La6BiSe8 in Fm-3m was studied in r2SCAN, where its lowest zone-center optical phonon frequency (negative if imaginary) equals 48.93 1/cm.

ordered Hg0.25Zn0.75Se0.5Te0.5 in Pmm2 was studied in r2SCAN, where its lowest zone-center optical phonon frequency (negative if imaginary) equals 22.14 1/cm.

Within rev-vdW-DF2, Ag2TiCl6 in R-3 is found to have a lowest zone-center optical phonon frequency (negative if imaginary) of 19.90 1/cm.

Within r2SCAN, ordered Sc0.5Ga0.5N in R-3m is found to have a lowest zone-center optical phonon frequency (negative if imaginary) of 138.7 1/cm.

Within MACE-MPA-0 (machine-learned potential), LiO2Sc in P63/mmc is found to have a lowest zone-center optical phonon frequency (negative if imaginary) of -73.06 1/cm.

Cd3OSi in Imma was studied in MACE-MPA-0 (machine-learned potential), where its lowest zone-center optical phonon frequency (negative if imaginary) equals -45.83 1/cm.

Within PBEsol, AgHfRhSn in F-43m is found to have a lowest zone-center optical phonon frequency (negative if imaginary) of 97.50 1/cm.

Within SevenNet-l3i5 (machine-learned potential), IrNi11 in P-62m is found to have a lowest zone-center optical phonon frequency (negative if imaginary) of 87.48 1/cm.

LiCa2RuO6 in I4/m was studied in SevenNet-0 (machine-learned potential), where its lowest zone-center optical phonon frequency (negative if imaginary) equals -70.05 1/cm.

Within PBEsol, Y8C2BiPb3 in Amm2 is found to have a lowest zone-center optical phonon frequency (negative if imaginary) of 63.23 1/cm.

BiGaGeSe in P3m1 was studied in BEEF-vdW, where its lowest zone-center optical phonon frequency (negative if imaginary) equals 41.48 1/cm.

Within PBEsol, Cd4PbS5 in I4/mmm is found to have a lowest zone-center optical phonon frequency (negative if imaginary) of 34.10 1/cm.

Within PBEsol, ordered Cs2AgP0.5As0.5 in Amm2 is found to have a lowest zone-center optical phonon frequency (negative if imaginary) of 38.72 1/cm.

When MgGeO3 (phase not stated) is measured, the refractive index is 1.741 (at 589 nm, least principal value). perovskite magnesium metagermanate in Pnma was studied in PBEsol, where its lowest zone-center optical phonon frequency (negative if imaginary) equals -65.18 1/cm, its one-third of the trace of the high-frequency dielectric tensor equals 4.028 and its polarization-averaged long-wavelength refractive index equals 2.007.

Within PET-OMAD-S (machine-learned potential), Ga4MoTaV in I-4m2 is found to have a lowest zone-center optical phonon frequency (negative if imaginary) of 72.63 1/cm.

MnNi4Pd2Pt in P4/mmm was studied in LDA, where its lowest zone-center optical phonon frequency (negative if imaginary) equals 112.4 1/cm.

SrS4 in C2/c was studied in SevenNet-l3i5 (machine-learned potential), where its lowest zone-center optical phonon frequency (negative if imaginary) equals -154.3 1/cm.

Within SevenNet-0 (machine-learned potential), CoIrSi2Ta2 in P-4m2 is found to have a lowest zone-center optical phonon frequency (negative if imaginary) of 35.19 1/cm.

Within SevenNet-0 (machine-learned potential), FeSi2Ti2 in P4/mbm is found to have a lowest zone-center optical phonon frequency (negative if imaginary) of 109.4 1/cm.

ordered Zr0.5Ti1.5CSe in P3m1 was studied in PET-OMat-S (machine-learned potential), where its lowest zone-center optical phonon frequency (negative if imaginary) equals 114.7 1/cm.

kotulskite (palladium monotelluride) in P63/mmc ([1-100], [0001] shear strain component = +0.75%) was studied in PBEsol, where its lowest zone-center optical phonon frequency (negative if imaginary) equals 77.85 1/cm.

Au2MnRh5 in I4/mmm was studied in PBEsol (remark: not the ground state), where its lowest zone-center optical phonon frequency (negative if imaginary) equals 90.24 1/cm.

Within PBEsol, Co2Fe5Ni in R3m is found to have a lowest zone-center optical phonon frequency (negative if imaginary) of 141.6 1/cm.

Within PET-OMAD-S (machine-learned potential), Sn8Ge3Pb5 in Pm is found to have a lowest zone-center optical phonon frequency (negative if imaginary) of 19.11 1/cm.

Within PET-OMAD-S (machine-learned potential), ScHf2TiC4 in P2/m is found to have a lowest zone-center optical phonon frequency (negative if imaginary) of 135.7 1/cm.

Cu5TaTi4 in P4/mmm was studied in PET-OMat-S (machine-learned potential), where its lowest zone-center optical phonon frequency (negative if imaginary) equals 51.89 1/cm.

HgPb5Se6 in C2/m was studied in PET-OMAD-S (machine-learned potential), where its lowest zone-center optical phonon frequency (negative if imaginary) equals 23.22 1/cm.

Within PBEsol+D3(BJ), I2SSr2 in R-3m is found to have a lowest zone-center optical phonon frequency (negative if imaginary) of 51.12 1/cm, a one-third of the trace of the high-frequency dielectric tensor of 4.427, a polarization-averaged long-wavelength refractive index of 2.104 and a linear birefringence (e-ray index minus o-ray index) of -0.004.

FeMnNiPd in P2/m was studied in SevenNet-0 (machine-learned potential) (remark: not the ground state), where its lowest zone-center optical phonon frequency (negative if imaginary) equals -86.46 1/cm.

Li2MgS4Sn in I-4 was studied in PET-MAD-S 1.6 (machine-learned potential), where its lowest zone-center optical phonon frequency (negative if imaginary) equals 116.7 1/cm.

C2N4O4S3 in C2/c (pressurized to 3 GPa) was studied in rVV10, where its lowest zone-center optical phonon frequency (negative if imaginary) equals 55.48 1/cm.

Within SevenNet-l3i5 (machine-learned potential), Bi2CoO6 in P-31m is found to have a lowest zone-center optical phonon frequency (negative if imaginary) of 38.02 1/cm.